DFT results

Task: estimate the r2SCAN meta-GGA result for Cu at the bcc Mo Σ11 (113)[1-10] symmetric tilt boundary (substituting for Mo 1.1 Å from the boundary plane, one solute atom per 0.99 nm²) (remark: this method missed its lab check).
Answer: segregation energy relative to a substitutional site in bulk Mo (negative = favorable segregation) -0.71 eV